Simulation summary

Within r2SCAN+rVV10//rev-vdW-DF2, CH3CHOH adsorbed on Mo(110) precovered with 2.7 CH2CHCH2 per nm² (1.12 nm² cell) (remark: the same calculation in rev-vdW-DF2 missed its lab check on clean surfaces) is found to have a formation energy (gas-phase references: CH₄, H₂O, H₂) of 1.49 eV and a change in adsorption energy relative to the clean surface (positive = weaker binding) of 0.45 eV.

Within HSE06 on r2SCAN geometries, an O atom (bonded to 2 In and 1 Zn at 1.93 to 2.10 Å) in amorphous In-Zn oxide (In:Zn = 1:2) (defect-free, quenched sample 4) (remark: such values missed their lab check; a learned potential made the glass) is found to have a NQCC C_Q for ¹⁷O of 3.28 MHz.

Within DD-PBE0 on r2SCAN geometries, interstitially incorporated Ni in amorphous Hf₂Si₂O₅N₂ (charge: +1, configurational average over supercells) (remark: not checked against measurements; a learned potential made the glass) is found to have a barrier to diffuse 10 Å from its lowest-energy site of 1.90 eV.

Within HSE06 (partly with r2SCAN force constants) + T-matrix and Boltzmann transport, a Si_Te center in cubic zinc telluride (defect charge -2, concentration 1e20 cm⁻³, carrier-phonon scattering not included) (remark: the same calculation in r2SCAN missed its lab check on dopants that give free carriers; the defect's scattering is probably a little low; the change in the bonds probably reaches beyond the atoms calculated) is found to have an average phonon-defect scattering rate at 0.5 THz due to force-constant changes only of 0.027 ns⁻¹, an average phonon-defect scattering rate at 1 THz due to force-constant changes only of 1.5 ns⁻¹, an average phonon-defect scattering rate at 1.5 THz due to force-constant changes only of 46 ns⁻¹ and an average phonon-defect scattering rate at 2 THz due to force-constant changes only of 30 ns⁻¹.

the reaction Ti(N(CH3)2)2Cl2* → Ti(N(CH3)2)Cl2* + N(CH3)2* on Si/Ti-terminated C54-TiSi2(131) (axes a < b < c) was studied in harmonic transition-state theory on optB88-vdW//rev-vdW-DF2 (remark: the same calculation in rev-vdW-DF2 missed its lab check on barriers; it probably has a faster way to split), where its log10 k_f(200 °C) in s⁻¹ equals 8.0, its log10 k_f(300 °C) in s⁻¹ equals 8.8, its log10 k_f(400 °C) in s⁻¹ equals 9.4, its log10(k_rev/s⁻¹) at 300 °C, per site at unit coverages equals -1.8 and its log10 γ at 300 °C, γ = reaction probability per gas-surface collision equals 0.0.

the reaction [CH3][N]1[Si]2[N]([CH3])[C]12[CH3]* → cyclo[C(CH3)N(CH3)SiN(CH3)]* on Co(0001) was studied in RPBE//rev-vdW-DF2 (remark: not checked against measurements), where its reaction energy for separately adsorbed reactants and products equals 1.37 eV.

An N atom (bonded to 2 C and Sn; N-C 1.44 to 1.45 Å, N-Sn 2.08 Å) of intact adsorbed Sn(NMe2)4 on HfO₂(-111) (monoclinic, hydroxylated, 2.3 terminal OH nm⁻² + 2.3 bridging OH nm⁻²) (adsorbate coverage of 0.76 per nm²) was studied in r2SCAN+rVV10 (remark: at best metastable, as a reacted form is lower), where its perpendicular height above the outermost heavy atom of the adsorbate-free substrate equals 2.5 Å.

Within r²SCAN, a Zn atom (bonded to 4 O; 2.85 Å from the defect) at an O vacancy holding one H (charge +1; as H on metal; the missing O was bonded to 1 Ga and 3 Zn; nearest metals Zn at 1.9 Å, Ga at 2.0 Å, Zn at 2.0 Å, Zn at 2.4 Å and Zn at 3.1 Å) in amorphous GaZnO_x (Ga/Zn = 1/5) (remark: such values missed their lab check; a learned potential made the glass) is found to have an electric quadrupole interaction constant C_Q(⁶⁷Zn) of -27.8 MHz and an asymmetry η_Q of the quadrupole coupling tensor of 0.63.

Within r2SCAN+rVV10, a C atom (bonded to 2 H, C and Ga, and to Al of the surface) of intact adsorbed GaEt3 on bare AlN(10-10) (coverage 1.08 per nm²) (remark: at best metastable, as a reacted form is lower) is found to have a min. C-H bond distance of 1.10 Å, a maximum C–H bond length of 1.11 Å, a carbon–carbon bond length of 1.54 Å, an interatomic distance between bonded C and Ga atoms of 2.31 Å, a length of the C-Al bond to the substrate of 2.14 Å and a perpendicular height above the outermost heavy atom of the adsorbate-free substrate of 2.0 Å.

Within HISS, F on O's site next to a vacancy of O in α-Al2O3 (space group R-3c) (net spin 0 μB at charge +3 and 1 μB at charge +2, in a metastable form at charge +2) (remark: the pair isn't bound at some charges; such values missed their lab check) is found to have a Franck–Condon shift d_FC in charge state +3, from the geometry of charge state +2 of 1.85 eV, a Huang-Rhys parameter for charge state +3, from the relaxed geometry of charge state +2 of 31, an effective vibrational energy ħΩ of the charge +3 state along the +3/+2 configuration coordinate of 53 meV, a Franck–Condon shift d_FC in charge state +2, from the geometry of charge state +3 of 1.77 eV, a Huang-Rhys parameter for charge state +2, from the relaxed geometry of charge state +3 of 30 and an effective vibrational energy ħΩ of the charge +2 state along the +3/+2 configuration coordinate of 52 meV.

Within rev-vdW-DF2, an ordered monolayer of the sulfonic acid C8H18O3S (R-SO3H → RSO3* + H*, R = octyl, H* on a surface anion) on clean wurtzite ZnO(10-10) slab (remark: not checked against measurements; a small difference, which magnifies errors) is found to have an energy change per molecule added on taking the packing density from 2.39 to 2.98 per nm² (negative if energy is released) of -3.8 eV and an energy change per molecule added on taking the packing density from 2.98 to 3.98 per nm² (negative if energy is released) of -2.4 eV.

Within DD-r2SCAN, Mg on Si's site next to N on O's site in α-quartz SiO2 (space group P3221) (in its lowest form at each charge) (remark: the supercell may bias an open shell's anisotropy; not checked against measurements) is found to have a minimum principal component of the elastic dipole tensor for q = 0 (positive = expansive) of -21.5 eV, an intermediate eigenvalue of the elastic dipole tensor in charge state 0 (positive for lattice expansion) of -0.1 eV and an elastic dipole tensor, max. principal value (q = 0, > 0 for expansion) of 14.3 eV.

the gas-phase dissociative ionization e⁻ + Sb(SiMe3)Cl2 → SbCl2⁺ + SiMe3 + 2 e⁻ was studied in r2SCAN-D4//ωB97X-D3(BJ) (remark: not checked against measurements), where its thermodynamic energy threshold E_thr at 0 K equals 10.71 eV.

Within LAK on r2SCAN geometries, a Zn atom (bonded to 4 O; 3.83 Å from the defect) at an O vacancy (charge +2; the missing O was bonded to 1 In, 1 Ga and 2 Zn; nearest metals Zn at 2.1 Å, Zn at 2.3 Å, In at 2.4 Å, Ga at 2.4 Å and Zn at 3.3 Å) in amorphous In-Ga-Zn-O (In:Ga:Zn = 2:1:3) (remark: such values missed their lab check; a learned potential made the glass) is found to have an electric quadrupole interaction constant C_Q(⁶⁷Zn) of 22.4 MHz.

an m-ZrO₂ (-111) slab in vacuum (P21/c, 6 cation layers) (with 2 H2O taken up on each face, doped with 2 N for O and 1 O vacancy per 44 Å² cell, dopants in the outermost cation layer) was studied in LDA on r2SCAN+rVV10 geometries (remark: the same calculation in r2SCAN+rVV10 missed its lab check), where its energy of segregation from the center of the slab (negative if exothermic) equals -1.876 eV per N.

An O atom (bonded to 3 In and 1 Ga; 2.97 Å from the defect) at an O vacancy holding one H (charge -1; as H on metal; the missing O was bonded to 2 Ga; nearest metals Ga at 1.4 Å, Ga at 1.7 Å, Ga at 2.6 Å, In at 2.9 Å and In at 3.5 Å) in amorphous InGaO_x (In/Ga = 1/2) was studied in r²SCAN (remark: not checked against measurements; a learned potential made the glass; metals trap two of the electrons, and in HSE06 such forms are almost never as stable as charge +1; without the cell's charged background, about 0.2 eV higher per unit of positive charge; with the core hole its sign may differ), where its ΔE_B(O 1s, initial state) with respect to the pristine-film O average equals -0.28 eV and its initial-state O 1s core-level binding energy shift relative to the same atom in the defect-free structure equals -0.13 eV.

Within harmonic transition-state theory on optB88-vdW//rev-vdW-DF2, the reaction C2H6* → C2H5* + H* on Al/Cu-terminated η2-CuAl(001) (axes b < c < a) (remark: the same calculation in rev-vdW-DF2 missed its lab check on barriers) is found to have a log10 k_f(200 °C) in s⁻¹ of -1.5, a log10 k_f(300 °C) in s⁻¹ of 0.7, a log10 k_f(400 °C) in s⁻¹ of 2.3, a log10(k_rev/s⁻¹) at 300 °C, per site at unit coverages of -0.2 and a log10 γ at 300 °C, γ = reaction probability per gas-surface collision of -10.8.

Within optB88-vdW//rev-vdW-DF2, the loss of one H atom from adsorbed CH₃CNHCH to the Co/Si-terminated CoSi₂(110) surface, leaving CH₃CNCH* and H* (remark: not checked against measurements) is found to have a reaction energy for separately adsorbed reactants and products of 0.06 eV.

Within ωB97M-V/C-PCM//B3LYP-D4, the splitting of Si(OSiH₃)₂(OH)-OH (model cluster for SiO₂) at its Si–O bond by the HF₂⁻ anion together with the NH₄⁺ cation in aqueous medium (1 M pre-complexed etchant, +3 explicit H2O, associative route, alternative to the lowest route found) (remark: this method missed its lab check) is found to have a Gibbs free energy barrier at 25 °C (largest rise from the reactants or any preceding minimum) of 67.3 kJ mol⁻¹.

Within DD-PBE0 on r2SCAN geometries, an extra La atom in low-density amorphous SiO₂ (charge state q = +1, electron chemical potential at midgap, average over the cells' most stable sites) (remark: not checked against measurements; the glass is a bond-switching model) is found to have an incorporation energy relative to an isolated La atom of -5.58 eV.

the aqueous cleavage of the Si-N bond of Si(OH)3-NHSi(NH2)3 (a cluster model of silicon nitride) by HF with H3O⁺ (3 further explicit waters, etchant at 1 mol/L, its parts already together, associative path) was studied in LC-ωPBE-D3(BJ)/SMD//B3LYP-D4 (remark: this method missed its lab check; ωB97M-V's Si-N barriers are far below those from measured etch rates), where its Gibbs free energy barrier at 25 °C (largest rise from the reactants or any preceding minimum) equals 37.4 kJ mol⁻¹ and its log₁₀(k_TST/s⁻¹) per bond (25 °C, [preassociated etchant] = 1 M) equals 6.2.

Within r²SCAN, Sr on Ga's site in GaAl3P4 (space group P-43m) (an ordered alloy) is found to have a nearest-neighbor Sr-P distance (charge state +1) of 2.82 Å, an off-center distance of the Sr dopant, charge state +1 of 0.45 Å, a nearest-neighbor Sr-P distance (charge state 0) of 2.78 Å, an off-center distance of the Sr dopant, charge state 0 of 0.52 Å, a nearest-neighbor Sr-P distance (charge state -1) of 2.79 Å and an off-center distance of the Sr dopant, charge state -1 of 0.08 Å.

the loss of one F atom from adsorbed AlH(CH₃)₂F to the Al/Ru-terminated RuAl(110) surface, leaving AlH(CH₃)₂* and F* was studied in harmonic transition-state theory on r2SCAN+rVV10//rev-vdW-DF2 (remark: the same calculation in rev-vdW-DF2 missed its lab check on barriers; the barrier may be too low, as DFT didn't follow the whole path; the slab's lower magnetic state isn't used), where its log10 k_f(200 °C) in s⁻¹ equals 4.8, its log10 k_f(300 °C) in s⁻¹ equals 6.3, its log10 k_f(400 °C) in s⁻¹ equals 7.3 and its log10(k_rev/s⁻¹) at 300 °C, per site at unit coverages equals 5.9.

H diffusion along the coincidence interface of Cu(111) with Al-terminated α-Al₂O₃(0001) (surface cell ratio 13:4, misorientation 13.9°, ε1 = -4.2% and ε2 = -4.2% in Al₂O₃) was studied in GGA-PBEsol (remark: the same calculation in r2SCAN missed its lab check; an idealized interface; the cell's two interfaces act on each other across the thin layer), where its hydrogen interstitial migration energy in the [-101] direction equals 0.20 eV and its hydrogen interstitial migration energy in the [1-21] direction equals 0.20 eV.

Vacancy-mediated Ag diffusion in RuTi (space group Pm-3m, #221) (substitutional on the Ti site, paired with a Ti vacancy, chemical potentials limited by the elemental phases or spontaneous vacancy formation, competing compounds neglected) was studied in PBEsol on r2SCAN geometries (remark: the same calculation in r2SCAN missed its lab check; may not be converged with the cell's size; an upper bound; diffusion in real samples may be far faster), where its diffusion activation energy at the equilibrium vacancy concentration under Ru-rich conditions equals 5.20 eV and its diffusion activation energy at the equilibrium vacancy concentration under Ti-rich conditions equals 6.71 eV.

Within harmonic transition-state theory on rev-vdW-DF2, the reaction Si3H8* → SiH3SiHSiH3* + H* on Ni-terminated δ-Ni2Si(100) (axes b < a < c) precovered with 5.7 Cl per nm² (1.05 nm² cell) (remark: this method missed its lab check on clean surfaces' barriers; an adsorbed state may be short-lived; it may split as it lands) is found to have a log10 k_f(200 °C) in s⁻¹ of 10.2, a log10 k_f(300 °C) in s⁻¹ of 10.6 and a log10 k_f(400 °C) in s⁻¹ of 10.9.

an extra Pd atom in amorphous MoN (relaxed from the largest voids, mean over sites) was studied in r²SCAN (remark: a learned potential made the glass), where its Bader effective charge of Pd at the easiest hop's saddle, positive for electron loss equals 0.06 e, its Pd Bader volume in the transition state for the lowest-barrier migration hop equals 15.9 Å³, its atomic magnetic moment of Pd at the saddle of the minimum-barrier hop equals 0 μ_B and its d_NN(Pd) at the saddle point of the lowest-barrier hop equals 2.06 Å.

Within r2SCAN+rVV10, the etch step (*Sb)2(*SbCl)GaCl → the surface without it + GaCl(g) (GaCl leaving; once the site has reacted with 1 Cl2) on (110)-oriented GaSb with a clean surface (1.58 nm² surface cell) (remark: not checked against measurements; it's only for a move to another site; the saddle may be that of another motion) is found to have a reaction barrier of 1.79 eV, a reverse barrier from the adsorbed products of 0.85 eV and an overall barrier including desorption (largest rise from any state to a later one) of 2.04 eV.

Within ωB97X-D3(BJ), gaseous Cu(nacnac)(NCMe)⁺ (doublet, rearranged, cation of: (acetonitrile)(N,N'-dimethyl-2,4-pentanediiminato)copper) is found to have a shortest Cu–N distance of 1.906 Å.

Within HSE06-D3(BJ)//r2SCAN+rVV10, the etch step CHF3(g) → CF2 (near the surface, with no covalent bond to it) + F (on 2 Ga) + H (on 1 O) (CHF3 breaking its C-F bond) on bare (010) surface of β-Ga₂O₃ (1.37 nm² surface cell) (remark: not checked against measurements; other bonds change too; the surface is metastable, as it has a lower form) is found to have an E_a (from the adsorbed state) of 0.91 eV, a relative TS energy (separated reactants = 0) of 0.36 eV and a reverse activation barrier of 0.38 eV.

V_O–Al_Si in zirconium silicate (space group I4₁/amd, #141) (charge +2, spin 1/2, about C1 symmetry, nucleus: O with 1 Si at 1.62 Å and 2 Zr at 2.18 to 2.28 Å, 2.45 Å from the atom with the most spin) was studied in HSE, where its ¹⁷O A_iso equals -4.39 MHz, its ¹⁷O dipolar hyperfine coupling T (A∥ = a_iso + 2T) equals -2.42 MHz, its N↑ − N↓ in the atom's Voronoi cell equals 0.011 electrons, its s contribution to the site's PAW-sphere spin magnetisation equals 0.001 electrons and its N_p↑ − N_p↓ in the atom's PAW sphere equals 0.010 electrons.

Within HISS, gallium vacancy near the heterointerface of pseudomorphic Al₀.₂₅Ga₀.₇₅N grown on GaN(0001) (in GaN, 6.2 Å from interface 1 (GaN (0001), Ga face, against Al₀.₂₅Ga₀.₇₅N), 4 N neighbours) (remark: one site in one model; the defect moves or rebonds away from this site; the same calculation in HSE06 missed its lab check) is found to have a U_eff (q = +3) of 0.67 eV.